Simulation summary

HfZrO4 (Pc), Sc on Hf's site, net spin 2 μB at charge +1 and 1 μB at charge 0 / r2SCAN (remark: the same atoms are lower as another defect; one charge would lose its carrier to a band; such energies were too low in their lab check) / classical (Franck-Condon) emission energy for radiative electron capture at charge +1: 3.73 eV
monoclinic ZrO₂ (P2₁/c, monoclinic), Sb_{Zr} defect, spin magnetic moments of 0 and 1 μB in charge states +1 and 0, respectively / HISS (remark: one charge is never the lowest (negative U); such values missed their lab check) / classical (Franck-Condon) emission energy for radiative electron capture at charge +1: 0.23 eV / vertical optical ionization energy, electron to the conduction band, initial charge state 0: 3.56 eV
monoclinic HfO₂, V_{O}-V_{O} complex, 3-fold Hf-coordinated O site (mean distance 2.08 Å) and 3-fold Hf-coordinated O site (mean distance 2.08 Å), total magnetic moment 1 μB for q = +3 and 0 μB for q = +2 / r2SCAN (remark: the pair isn't bound at some charges; the host also self-traps holes; such energies were too low in their lab check) / vertical luminescence energy for valence-band hole capture, initial defect charge +2: 1.70 eV / vertical optical ionization energy, hole to the valence band, initial charge state +3: 3.51 eV
β-Ga₂O₃, C_{O}-V_{O} complex, first O site 3-coordinate by Ga, mean 1.91 Å, second O site 4-coordinate by Ga, mean 2.01 Å, spin-only moments 1 μB (charge +1) and 0 μB (charge 0), charge +1 in a higher-lying local minimum / HSE06 (remark: one charge is never the lowest (negative U); the host also self-traps holes; such energies were too low in their lab check) / vertical luminescence energy for valence-band hole capture, initial defect charge 0: 1.19 eV / vertical optical ionization energy, hole to the valence band, initial charge state +1: 3.69 eV
rutile TiO₂, Au_{Ti} defect, spin magnetic moments of 0 and 1 μB in charge states -1 and -2, respectively / DD-r2SCAN (remark: depends on the cell's size; the host also self-traps holes; a lower state was found; such values missed their lab check) / vertical luminescence energy for valence-band hole capture, initial defect charge -2: 1.23 eV / vertical optical ionization energy, hole to the valence band, initial charge state -1: 3.25 eV
alpha-Al2O3 (R-3c), interstitial W, net spin 1 μB at charge -1 and 0 μB at charge -2 / DD-r2SCAN (remark: one charge is never the lowest (negative U); such values missed their lab check) / classical (Franck-Condon) emission energy for radiative electron capture at charge -1: 0.95 eV / vertical optical ionization energy, electron to the conduction band, initial charge state -2: 3.20 eV / vertical luminescence energy for valence-band hole capture, initial defect charge -2: 6.95 eV / vertical optical ionization energy, hole to the valence band, initial charge state -1: 9.20 eV